DFT results

formula	symmetry	theory	theoretical electronic band gap [eV]
SrBi4Ta2O11Te	No. 26	revTPSS	0.36